Computed values

Within HSE06, rock-salt InAs in Fm-3m (-4.5% uniaxial strain along [110]) (remark: doubtful) is found to have a strain-induced change in total energy of 11.25 meV per atom.
Within PBEsol, RbSrCO₃F in P-6m2 (+2% biaxial strain in the (10-10) plane) is found to have a strain-induced change in total energy of 3.674 meV per atom and a mean in-plane stress σ_∥ (positive = tensile) of 1.713 GPa.
Sr₂Ca₂Mg₂AsP₃ in Cm (+0.75% shear strain between [001] and [010]) was studied in MACE-MPA-0 (machine-learned potential), where its strain-induced change in total energy equals 0.166 meV per atom and its σ_shear equals 0.283 GPa.
Within SevenNet-l3i5+D3(BJ) (machine-learned potential), Al3B3As4Sb2 in P3m1 (-1.5% biaxial strain in the (0001) plane) is found to have a strain-induced change in total energy of 3.094 meV per atom and a mean in-plane stress σ_∥ (positive = tensile) of -1.721 GPa.
Within PBEsol, Zn2SiO4-III in Pnma (+0.5% biaxial strain in the (010) plane) is found to have a strain-induced change in total energy of 0.246 meV per atom and a mean in-plane stress σ_∥ (positive = tensile) of 0.624 GPa.
CdZn₄Se₄Te in R3m (-0.8% biaxial strain in the (11-20) plane) was studied in Stillinger-Weber (force field), where its strain-induced change in total energy equals 1.141 meV per atom and its mean in-plane stress σ_∥ (positive = tensile) equals -0.933 GPa.
Within r²SCAN, AlNbO₄ (aluminium niobate) in P2/c (-2% biaxial strain in the (100) plane) is found to have a strain-induced change in total energy of 7.358 meV per atom and a mean in-plane stress σ_∥ (positive = tensile) of -5.736 GPa.
Within PBEsol, InGa₂P₂Sb in Imm2 (-0.75% uniaxial strain along [010]) is found to have a strain-induced change in total energy of 0.425 meV per atom and a σ_uniaxial (tensile > 0) of -0.746 GPa.
Ta2Nb2AsN3 in Pmm2 (-1.6% biaxial strain in the (001) plane) was studied in r²SCAN, where its strain-induced change in total energy equals 12.28 meV per atom and its mean in-plane stress σ_∥ (positive = tensile) equals -10.03 GPa.
Within MACE-MPA-0 (machine-learned potential), Ca₅B₃O₉F in Cm (-0.75% uniaxial strain along [010]) is found to have a strain-induced change in total energy of 0.263 meV per atom and a σ_uniaxial (tensile > 0) of -0.864 GPa.
Within r2SCAN+D3(BJ)+SOC, InGaSb2 in P-4m2 (+1.8% shear strain between [110] and [001]) is found to have a strain-induced change in total energy of 0.993 meV per atom and a σ_shear of 0.578 GPa.
Within PET-OMat-S (machine-learned potential), BaCa₂Br₆ in P-31m (+1.2% uniaxial strain along [0001]) is found to have a strain-induced change in total energy of 0.202 meV per atom and a σ_uniaxial (tensile > 0) of 0.143 GPa.
CuPt-ordered InGaP₂ (+2% biaxial strain in the (10-10) plane) was studied in GFN1-xTB (tight binding), where its strain-induced change in total energy equals 7.619 meV per atom and its mean in-plane stress σ_∥ (positive = tensile) equals 2.487 GPa.
Ba₄PI₄Br in C2/m (+1.6% biaxial strain in the (100) plane) was studied in PET-OMat-S (machine-learned potential), where its strain-induced change in total energy equals 2.267 meV per atom and its mean in-plane stress σ_∥ (positive = tensile) equals 0.460 GPa.
Hf₃C₂N in P-3m1 (+5.4% shear strain between [0001] and [1-100]) was studied in SevenNet-0 (machine-learned potential), where its strain-induced change in total energy equals 16.89 meV per atom and its σ_shear equals 8.337 GPa.
Within PBEsol, PdTl₂F₆ in Fm-3m (-2.25% uniaxial strain along [110], other dimensions held) is found to have a strain-induced change in total energy of 0.899 meV per atom and a σ_uniaxial (tensile > 0) of -0.771 GPa.